Within DFT-PBE, RbKF2 (P4/mmm, tetragonal) (remark: doubtful) is found to have a hole eff. mass (directional harmonic avg.) of 2.800 m_0.
Within rVV10, YScGaN3 (P3m1, trigonal) ((0001) plane strained biaxially by -2.25%, remaining dimensions unchanged) is found to have a hole eff. mass (directional harmonic avg.) of 0.623 m_0.
elpasolite Cs2NaYBr6 (Fm-3m, cubic) was studied in DFT-PBEsol (remark: doubtful), where its hole eff. mass (directional harmonic avg.) equals 1.311 m_0.
Within RPBE+D3+SOC, rock-salt magnesium selenide is found to have a hole eff. mass (directional harmonic avg.) of 0.352 m_0.
B1 rubidium bromide was studied in PBE+SOC, where its hole eff. mass (directional harmonic avg.) equals 1.316 m_0.
Experimentally, ZnS (F-43m) at ambient pressure has a Young's modulus of 73.8 GPa (multispectral grade, hot isostatically pressed). Experimentally, ZnS (cubic, F-43m) at ambient pressure has a C12 of 65 GPa (single crystal). Experimentally, ZnS (sphalerite, F-43m) at ambient pressure has a shear modulus of 32.3 GPa and a C11 of 102 GPa (single crystal, 298 K). Experimentally, ZnS (zincblende, F-43m) at ambient pressure has a hole mass of 0.59 m_e (300 K). Within DFT-PBEsol, cubic zinc sulfide (at p = 9 GPa) is found to have a hole eff. mass (directional harmonic avg.) of 0.362 m_0, a G_H of 32.10 GPa, a polycrystalline Young's modulus (Hill) of 88.29 GPa, a c11 of 142.2 GPa and a c12 of 105.8 GPa.
Within optB88-vdW, HfSiC2 (R3m, rhombohedral) (under uniaxial strain of -1% in the [0001] direction) (remark: doubtful) is found to have a hole eff. mass (directional harmonic avg.) of 1.292 m_0.
As measured, CdS (phase not stated) at ambient pressure has a hole mass of 0.8 m_e (weighted average). Within DFT (LDA), zinc-blende cadmium sulfide (F-43m, cubic) (at p = 6 GPa) is found to have a hole eff. mass (directional harmonic avg.) of 0.262 m_0.
Within rSCAN, AlB2N2P (I-4m2, tetragonal) is found to have a hole eff. mass (directional harmonic avg.) of 0.392 m_0.
RbNa3Br4 (Pm-3m) was studied in DFT (LDA), where its hole eff. mass (directional harmonic avg.) equals 0.902 m_0, its G_H equals 10.88 GPa, its polycrystalline Young's modulus (Hill) equals 28.15 GPa, its maximum zone-centre vibrational frequency of the computational cell equals 180.7 1/cm, its mixing energy relative to NaBr and RbBr in the Fm-3m structure equals 77.94 meV per atom and its isotropic Poisson ratio (VRH) equals 0.294.
Within DFT-r2SCAN, half-Heusler TaFeSb (F-43m) is found to have a hole eff. mass (directional harmonic avg.) of 0.922 m_0.
Within DFT-PBE, LiPN2 (I-42d) (+1% uniaxial strain along [100]) (remark: doubtful) is found to have a hole eff. mass (directional harmonic avg.) of 1.214 m_0.
antifluorite Li2S (Fm-3m) (-1.2% biaxial strain in the (111) plane) was studied in AM05, where its hole eff. mass (directional harmonic avg.) equals 0.719 m_0, its strain energy E_s equals 1.282 meV per atom and its mean biaxial stress (tension positive) equals -1.172 GPa.
rock-salt strontium sulfide (Fm-3m, cubic) (biaxial ε_∥ = +2.4%, (001) plane) was studied in PW91, where its hole eff. mass (directional harmonic avg.) equals 0.532 m_0.
Within optB88-vdW, AgScO2 (P63/mmc, hexagonal) is found to have a hole eff. mass (directional harmonic avg.) of 1.472 m_0.
cubic boron phosphide was studied in DFT (LDA), where its hole eff. mass (directional harmonic avg.) equals 0.281 m_0.
In experiments on unstrained GaAs (zinc blende, F-43m), the hole mass is 0.5 m_e. Within GLLB-SC, cubic gallium arsenide (under uniaxial strain of -1.5% in the [001] direction) is found to have a hole eff. mass (directional harmonic avg.) of 0.093 m_0.
Within DFT-PBEsol, rock-salt calcium sulfide (at p = 3 GPa) is found to have a hole eff. mass (directional harmonic avg.) of 0.457 m_0, a G_H of 45.95 GPa, a polycrystalline Young's modulus (Hill) of 114.1 GPa, a c11 of 169.4 GPa and a c12 of 25.88 GPa.
Within DFT-PBEsol, Li4SeS (R-3m) (1 + 1 superlattice) is found to have a hole eff. mass (directional harmonic avg.) of 0.617 m_0, a G_H of 29.79 GPa, a polycrystalline Young's modulus (Hill) of 71.13 GPa, an isotropic Poisson ratio (VRH) of 0.194, a longitudinal sound velocity v_l (polycrystalline) of 5.766 km s⁻¹ and a polycrystalline transverse sound velocity of 3.553 km s⁻¹.
In experiments on CuI (F-43m), the hole mass is 1.4 m_e (γ). gamma-copper(I) iodide (F-43m, cubic) was studied in r2SCAN+D3(BJ), where its hole eff. mass (directional harmonic avg.) equals 0.460 m_0.
MgZnSSe (Pmm2, orthorhombic) (biaxial ε_∥ = +1.6%, (010) plane) was studied in DFT-PBEsol, where its hole eff. mass (directional harmonic avg.) equals 0.386 m_0, its G_H equals 22.01 GPa, its polycrystalline Young's modulus (Hill) equals 58.46 GPa, its strain energy E_s equals 3.119 meV per atom and its mean biaxial stress (tension positive) equals 1.606 GPa.
Within LDA (VWN), wurtzite beryllium sulfide is found to have a hole eff. mass (directional harmonic avg.) of 0.571 m_0.
Zn2STe (P3m1) (at 2 GPa) was studied in DFT (LDA), where its hole eff. mass (directional harmonic avg.) equals 0.257 m_0.
Within DFT (LDA), ScInN2 (P4/mmm, tetragonal) (remark: doubtful) is found to have a hole eff. mass (directional harmonic avg.) of 0.500 m_0.
Experimentally, unstrained CdTe (F-43m) has a hole mass of 0.72 m_e. zinc-blende cadmium telluride (under uniaxial strain of -2% in the [111] direction) was studied in revTPSS, where its hole eff. mass (directional harmonic avg.) equals 0.190 m_0, its strain energy E_s equals 2.079 meV per atom and its applied uniaxial stress (σ > 0 for tension) equals -0.923 GPa.
KO3Br (R3m, rhombohedral) was studied in DFT-r2SCAN, where its hole eff. mass (directional harmonic avg.) equals 1.458 m_0.
rock-salt barium sulfide (Fm-3m, cubic) (biaxial ε_∥ = +1%, (001) plane) was studied in DFT-PBEsol, where its hole eff. mass (directional harmonic avg.) equals 0.554 m_0, its G_H equals 25.34 GPa, its polycrystalline Young's modulus (Hill) equals 63.58 GPa, its strain energy E_s equals 2.056 meV per atom and its mean biaxial stress (tension positive) equals 1.083 GPa.
ScGa2AlN4 (Cmmm, orthorhombic) was studied in DFT-r2SCAN (remark: doubtful), where its hole eff. mass (directional harmonic avg.) equals 0.655 m_0.
Ca4S3O (Pm-3m, cubic) was studied in DFT-PBEsol, where its hole eff. mass (directional harmonic avg.) equals 0.681 m_0, its G_H equals 46.64 GPa, its polycrystalline Young's modulus (Hill) equals 113.7 GPa, its maximum zone-centre vibrational frequency of the computational cell equals 302.9 1/cm, its isotropic Poisson ratio (VRH) equals 0.219 and its longitudinal sound velocity v_l (polycrystalline) equals 6.851 km s⁻¹.
Within DFT-PBEsol, cubic antiperovskite Ca3NSb (biaxial ε_∥ = -2%, (111) plane) (remark: doubtful: the gap is so narrow that the bands may be inverted) is found to have a hole eff. mass (directional harmonic avg.) of 0.117 m_0.
Within DFT-PBE, BeZnS2 (P3m1, trigonal) is found to have a hole eff. mass (directional harmonic avg.) of 0.562 m_0, a G_H of 43.11 GPa, a polycrystalline Young's modulus (Hill) of 109.4 GPa, a c11 of 133.7 GPa and a c12 of 51.77 GPa.
Within DFT (LDA), O3-NaScO2 (R-3m, rhombohedral) is found to have a hole eff. mass (directional harmonic avg.) of 0.964 m_0.